First-principles data

- non-crystalline InGaZnO₄ formed by cooling at 270 kelvin per picosecond, O atom (bonded to 2 In and 1 Zn at 1.92 to 2.14 Å), defect-free, quenched sample 1: LAK on r2SCAN geometries (remark: such values missed their lab check; a learned potential made the glass) ¹⁷O quadrupole coupling C_Q (eQV_zz/h) 4.78 MHz